r2SCAN gives a Ga atom (bonded to 4 O; 3.49 Å from the defect) at an O vacancy (charge 0; the missing O was bonded to 2 In, 1 Ga and 1 Zn; nearest metals Zn at 1.8 Å, In at 1.9 Å, In at 2.7 Å, Ga at 3.3 Å and Ga at 3.5 Å) in InGaZnO4 quenched into the amorphous state at 270 K ps⁻¹ (remark: not checked against measurements; a learned potential made the glass; includes a lasting rearrangement of the glass; with the core hole its sign may differ) an initial-state Ga 1s binding-energy shift (relative to its element's mean in the defect-free film) of -0.12 eV and an initial-state Ga 1s binding-energy shift (relative to the same atom without the defect) of -0.21 eV.